Simulation summary

Crystal & Space group & System & Theory & Remark & Result \\
\hline
amorphous indium-zinc oxide (1:3 In:Zn) & - & O atom (neighbours Zn at 1.95 Å (which has 4 O), Zn at 2.12 Å (4 O), In at 2.13 Å (5 O), In at 2.15 Å (5 O)), pristine structure from quench run 3 & r2SCAN ΔSCF & not checked against measurements; a learned potential made the glass & oxygen 1s core-level binding energy minus its mean value in the film without defects -0.04 eV \\
amorphous In-Ga-Zn oxide (In:Ga:Zn = 2:2:1) & - & O atom (neighbours Ga at 1.88 Å (which has 4 O), In at 2.09 Å (5 O), In at 2.18 Å (6 O)), defect-free, quenched sample 1 & r2SCAN ΔSCF & not checked against measurements; a learned potential made the glass & oxygen 1s core-level binding energy minus its mean value in the film without defects 0.20 eV \\
SiO$_{2}$/Si(001) stack (structure 3) & - & O atom (bonded to 2 Si at 1.63 to 1.66 Å with an angle of 130°; 3.4 Å from the defect's centre; 0.8 Å into the amorphous SiO2 from the interface) at a Si dangling bond (backed by three Si) (charge 0; spin moment 1 μB; 0.9 Å into the Si from the interface) in a stack & HSE06 ΔSCF & atoms' shifts narrowly missed their lab check; one small model of the interface; the mean of any spin-split line & O 1s chemical shift from the average binding energy in the bulk-like region of the amorphous SiO$_{2}$ in the absence of the defect -1.10 eV \\
bare GaAs(110) & - & O atom (bonded to H and C, and to Ga of the surface) of intact adsorbed MeOH, coverage 0.74 per nm² & HSE06 ΔSCF on r2SCAN+rVV10 geometries & not checked against measurements & shift in oxygen 1s binding energy from that of oxygen bonded to hydrogen and carbon in methanol vapour -0.54 eV \\
ZrHfO$_{4}$ & Pc & defect pair of a N-on-O substitution and an O vacancy defect (N$_{\mathrm{O}}$–v$_{\mathrm{O}}$), polar orthorhombic phase, Hf and Zr in alternate (001) planes, charge -1, on the O site with 2 Hf at 2.12 to 2.24 Å and 2 Zr at 2.15 to 2.26 Å and the O site with 2 Hf at 2.13 to 2.25 Å and 2 Zr at 2.13 to 2.26 Å, atom: O with 2 Zr at 2.10 to 2.15 Å and 1 Hf at 2.12 Å, 4.3 Å from the defect & PBEsol ΔSCF on r2SCAN geometries & such values missed their lab check & O 1s core-level shift relative to the same site in the perfect crystal -0.29 eV; O 1s core-level shift with respect to the site-averaged pristine bulk value -0.51 eV \\
amorphous indium gallium zinc oxide with an atomic ratio of In:Ga:Zn = 4:1:1 & - & O atom (neighbours Ga at 1.96 Å (which has 4 O), In at 2.11 Å (5 O), In at 2.16 Å (5 O), In at 2.65 Å (6 O); 1.96 Å from the defect) at an O vacancy (charge +2; the missing O was bonded to 3 In and 1 Ga; nearest metals In at 2.2 Å, In at 2.3 Å, In at 2.4 Å, Ga at 2.4 Å and In at 3.1 Å) & r2SCAN ΔSCF & not checked against measurements; a learned potential made the glass; without the cell's charged background, about 0.2 eV higher per unit of positive charge & oxygen 1s core-level binding energy minus its mean value in the film without defects 0.65 eV \\
amorphous gallium-zinc oxide (1:1 Ga:Zn) & - & O atom (neighbours Ga at 1.85 Å (which has 3 O), Ga at 1.88 Å (4 O), Zn at 1.92 Å (3 O); 2.8 Å from the defect) at an O vacancy (charge 0; the missing O was bonded to 2 Ga and 2 Zn; nearest metals Zn at 1.7 Å, Ga at 1.8 Å, Ga at 1.8 Å, Zn at 2.6 Å and Zn at 3.1 Å) & LAK ΔSCF on r2SCAN geometries & not checked against measurements; a learned potential made the glass & oxygen 1s core-level binding energy minus its mean value in the film without defects 0.72 eV \\
a-InGaZnO$_{4}$ model prepared by cooling at 270 K/ps & - & O atom (neighbours Ga at 1.92 Å (which has 4 O), Zn at 2.03 Å (4 O), Zn at 2.07 Å (3 O), In at 2.12 Å (5 O); 2.48 Å from the defect) at an O vacancy (charge 0; the missing O was bonded to 2 In and 1 Zn; nearest metals Zn at 1.7 Å, In at 1.9 Å, In at 2.4 Å, Zn at 2.9 Å and Zn at 3.1 Å) & HSE06 ΔSCF on r2SCAN geometries & not checked against measurements; a learned potential made the glass & oxygen 1s core-level binding energy minus its mean value in the film without defects 0.55 eV \\